With HSE, we obtain for N-decorated O vacancy near the interface of amorphous Al₂O₃ on amorphous In₃GaZn₂O₈ (within non-crystalline In₃GaZn₂O₈, 6.7 Å from interface no. 2) (remark: one site in one model; this method missed its lab check) an isotropic N-14 hyperfine coupling constant of the atom with the largest spin density, charge state 0 of 24.1 MHz.
With binary-encounter-Bethe (BEB) theory on Hartree-Fock orbitals with an ωB97M-V threshold, we obtain for gaseous GeHF2 (name: difluorogermyl radical) a maximum total electron ionization cross section σ_max of 4.96 Å².
Calculations on a Ga atom (bonded to 4 O; 3.83 Å from the defect) at interstitial H (charge +1; as a hydroxyl; nearest metals Zn at 2.5 Å, Zn at 2.5 Å, In at 2.5 Å, Ga at 2.8 Å and Ga at 2.8 Å) in a-In–Ga–Zn–O with cation ratio In:Ga:Zn = 4:2:3 with r²SCAN (remark: such values missed their lab check; a learned potential made the glass) yield a ⁷¹Ga quadrupole coupling constant (C_Q) of 19.2 MHz and a quadrupolar asymmetry parameter η_Q of 0.34.
With HSE, we obtain for Ti on Si's site in beta-Si3N4 (P63/m) (charge -2, spin 1, about Cs symmetry, nucleus: Si with 4 N at 1.63 to 1.76 Å, 3.0 Å from the atom with the most spin, mean of 2 alike) (remark: the isotropic part lacks core polarization) a smallest-magnitude principal value of the ²⁹Si hyperfine tensor of -19.4 MHz, a middle principal silicon-29 HFC value by magnitude of -20.7 MHz and a largest-magnitude principal value of the ²⁹Si hyperfine tensor of -22.6 MHz.
Calculations on the gas-phase reaction HF + cyclo[CH2SiH2CH2SiH2] → CH3SiH2CH2SiH2F (second reactant: a molecular model of a carbosilane ring of two Si; surface modeled: a low-k organosilicate) with transition-state theory with Eckart tunneling on CCSD(T)//ωB97X-D3(BJ) (remark: not checked against measurements) yield a log10 rate constant (cm3 molecule-1 s-1, 100 °C, high-P limit) of -28.3, a log10 rate constant (cm3 molecule-1 s-1, 200 °C, high-P limit) of -25.0, a log10 rate constant (cm3 molecule-1 s-1, 300 °C, high-P limit) of -22.8 and a log10 rate constant (cm3 molecule-1 s-1, 400 °C, high-P limit) of -21.3.
Calculations on Rh adlayer on MnP-structured RhSi(011), Si-terminated, indexed in the b < a < c axis setting (1.58 nm² of surface per periodic cell) with r2SCAN+rVV10//rev-vdW-DF2 (remark: not checked against measurements; the surface itself rearranges; lies above a mixture of thinner and denser layers in rev-vdW-DF2) yield an integral formation energy per adsorbate at 7.6 nm⁻², Rh(s) reference of 0.47 eV, an integral formation energy per adsorbate at 10.1 nm⁻², Rh(s) reference of 0.41 eV and an integral formation energy per adsorbate at 15.2 nm⁻², Rh(s) reference of 0.34 eV.
Calculations on a C atom (in C3H9Si; bonded to 3 H and Si; one of 3 alike) of reacted SiMe3Cl (split into C3H9Si (on N) and Cl (on Hf)) on aminated monoclinic HfO₂(001) (bridging NH₂: 3.8 nm⁻², bridging OH: 3.8 nm⁻²) (adsorbed at a surface density of 0.95 × 10¹⁴ per cm²) with PBEsol ΔSCF on r2SCAN+rVV10 geometries (remark: its lab check passed, but had no case like this; the surface is metastable, as it has a lower form; other products may be lower) yield a C 1s BE (vs. E_vac of the adsorbate-free surface, one-point calibration to experiment) of 289.09 eV.
With rev-vdW-DF2 on r2SCAN+rVV10 geometries, we obtain for one Ni atom on free-standing monolayer h-BN with a single N vacancy (remark: not checked against measurements; leaving the opening costs more) a through-layer migration barrier for an atom landing on the upper face, relative to its landing site of 2.68 eV and an energy barrier for penetration through the sheet from below, measured from the landing site of 2.68 eV.
Calculations on CH₂C(O)CHNCH₂O* → CH₂C(O)CHNCHO* + H* on Cu(111) with rev-vdW-DF2 yield a C-H separation at the saddle point for the dissociating bond of 1.57 angstrom, an imaginary frequency of the transition state (magnitude, rigid slab) of 956 1/cm, a net Bader charge on the adsorbate in the activated complex of -1.29 e and a ZPE correction to E_a,fwd of -0.21 eV.
With HSE06 on r2SCAN geometries, we obtain for an O atom (bonded to 3 In; 2.72 Å from the defect) at an O vacancy holding two H (charge +2; as one H on metal and a hydroxyl; the missing O was bonded to 4 In; nearest metals In at 2.0 Å, In at 2.1 Å, In at 2.7 Å, In at 2.8 Å and In at 3.8 Å) in amorphous In₂O₃ (a-In₂O₃) (remark: such values missed their lab check; a learned potential made the glass) a ¹⁷O QCC (C_Q) of 5.67 MHz.
Calculations on the reaction BuPO3H2 → C4H10O3P* + H* (by C-H scission; BuPO3H2 = butylphosphonic acid) on Mo (110), bare (cell footprint 1.12 nm²) with r2SCAN+rVV10 (remark: not checked against measurements) yield an annealed-surface reaction energy, separated reactants to adsorbed products of -2.58 eV.
Calculations on an isolated pair of neutral Br and Kr atoms (lowest electronic state found, classical scattering by the repulsive part of the potential, by centre-of-mass energy) with scalar-relativistic PBE0 (remark: not checked against measurements) yield a momentum-transfer cross section at 100 eV of 4.75 Å², a momentum-transfer cross section at 300 eV of 2.83 Å², a momentum-transfer cross section at 1000 eV of 1.48 Å² and a momentum-transfer cross section at 3000 eV of 0.775 Å².
With ωB97X-D3(BJ), we obtain for gaseous RuBr(CO)4 (name: bromotetracarbonylruthenium) a zero-point vibrational energy (ZPVE) of 0.929 eV.
Calculations on the gas-phase dissociation RuCl2Br2 → RuCl2Br + Br with PBE0-D3(BJ)//ωB97X-D3(BJ) (remark: not checked against measurements) yield a bond dissociation energy (BDE) at 0 K of 1.97 eV.
Calculations on an ordered monolayer of the phosphonic acid C12H27O3P (R-PO(OH)2 → RPO3H* + H*, R = dodecyl, H* on a surface anion) on bare wurtzite ZnO(10-10) (surface density 2.98 molecules per nm², 1 in each cell) with rev-vdW-DF2 (remark: not checked against measurements; protons moved, so the layer isn't quite the equation's product) yield a reaction energy per molecule relative to the uncoated surface and gas-phase molecules (negative = favorable) of -3.97 eV and an area-normalized reaction energy with respect to the uncoated substrate and the vapor (negative values favorable) of -11.8 eV/nm².
Calculations on an O atom (neighbours Ga at 2.05 Å (which has 5 O), In at 2.16 Å (5 O), In at 2.21 Å (4 O), In at 2.23 Å (5 O); 2.44 Å from the defect) at an O vacancy (charge 0; the missing O was bonded to 2 In and 1 Ga; nearest metals In at 2.4 Å, In at 2.5 Å, Ga at 3.1 Å, Ga at 3.4 Å and In at 3.5 Å) in low-density amorphous InGaZnO₄ (5.24 g/cm³) with LAK ΔSCF on r2SCAN geometries (remark: not checked against measurements; a learned potential made the glass) yield an O 1s core-level binding energy shift relative to the O average in the defect-free film of 0.47 eV.